According to VASP (PBE, rigid bands), H|Si3|Cl at −1% strain with 16×10¹² electrons per cm² has a Stark contribution to the band-gap shift of -48 meV, a V_G of 2.25 V and a capacitive equivalent thickness of 1.72 nm. According to DFT (r2SCAN), Re47Sn in P-62m has a volume per atom of 14.8 Å³ per atom. According to RPBE against the same mixture, LiMgPtSb in F-43m (compare: mixture) has a RPBE formation energy with respect to the mixture of competing phases of 111 meV per atom. According to DD-r2SCANH with spin-orbit coupling, YAlO3 in Pnma has a calculated electronic band gap of 8.64 eV. At the DFT (r2SCAN) level, ThRuSn in Pnma shows a density ρ of 10.96 g/cm3, a crystal binding energy relative to isolated atoms of 5.75 eV/atom and an electronic density of states at the Fermi level N(E_F) of 0.351 per eV per atom. At the r2SCAN+rVV10 level, CsLuO2 in Pna2_1 shows a ΔE_f of -2.90 eV/atom. At the DFT (r2SCAN) level, CuGaCl4 in P-42c shows a self-trapping energy E_ST of a hole of 0.63 eV and a self-trapped hole level depth of 1.24 eV. At the DFT (r2SCAN) level, barium gallate (BaGa2O4) in P6_322 shows a ΔE_f of -2.42 eV/atom. According to VASP (PBEsol with hybrid band edges), BP, doped with 10^19.1 cm⁻³ Be, grown at 1100 °C with anion share 0.45 has a common logarithm of the number of holes per cubic centimeter of 18.91, a log10 of the number of compensating elementary charges per cm³ of 14.95 and a supersaturation of the dopant of 0.0785 eV. According to r2SCAN+rVV10, LaPaO4 in P4/mmm has a volume per atom of 13.9 Å³ per atom. According to DFT (r2SCAN), PaIr3B2 in P4/mmm has a volume per atom of 15.1 Å³ per atom. At the RPBE level, the (011) facet of LuCoNi in Imma (remark: on (011), nearest to Co and Ni) shows a RPBE energy barrier for dissociative chemisorption of N2(g) of 0.28 eV, a DFT-RPBE N2 dissociation barrier relative to the adsorbed molecule of 1.41 eV, a transition-state energy E_TS for dissociative adsorption of N2 with the RPBE functional of 0.28 eV and a dissociative chemisorption energy of N2 with fragments on neighbouring sites at the RPBE level of -0.92 eV. According to rev-vdW-DF2, ZrSeS2 in P21/m has a volume per atom of 21.5 Å³ per atom. At the DFT (r2SCAN) level, barium metatantalate (BaTa2O6) in Amm2 shows a magnetization M of 0.00 μB/atom. According to DFT-PBEsol, LaMg3P3 in P63/mmc has a magnetization M of 0.00 μB/atom. According to DFT (r2SCAN), Na9Li19Si7O28 in P1 has a density ρ of 2.52 g/cm3. At the DFT (r2SCAN) level, sodium orthosilicate (Na4SiO4) in C2/c shows a ΔE_f of -2.27 eV/atom. In experiments on Na4SiO4 (monoclinic), the formation enthalpy is -2106 kJ/mol (298 K). According to r2SCAN+rVV10, RbAgCl2 in R-3m has a magnetization M of 0.00 μB/atom. At the DFT (r2SCAN) level, NaReN2 in R3m shows a ΔE_f of -0.48 eV/atom. According to r2SCAN+rVV10, the (100) facet of cesium nitrite (CsNO2) in Cmcm has a surface energy of 0.18 J/m^2. At the DFT-PBE level, ThCr2Si2 in I4/mmm shows a calculated electronic band gap of 0.00 eV. According to our DFT code (PBE, five facets), RuAl (B2) for Al richness = 0.8 has a surface energy (mean) of 1.48 J/m^2, a {100} facet fraction of 91.2 %, a facet-to-facet variation in work function of 158 meV and an avg. surface stress of -1.76 N/m. At the DFT (r2SCAN) level, CaZnSi in P-6m2 shows a ΔE_f of -0.49 eV/atom. According to r2SCAN ΔSCF with a full core hole, the H-Si-NH-Si-OH dimer configuration subjected to a strain of −1% has a shift of the oxygen 1s core level of 0.29 eV and a ΔE_B(Si 2p) of the left atom of 0.86 eV.